Computed values

At the HSE12s level, Co4VZr (No. 216) (remark: doubtful: the cells may be in different spin or electronic states, so their differences needn't come from the stated change) shows a near-Fermi-level density of states (DOS, window half-width ≈ 0.4 eV) of 0.614 states/eV per atom, a spin polarisation near the Fermi level of -23.91 % and a maximum site-projected spin moment of 1.912 Bohr magnetons.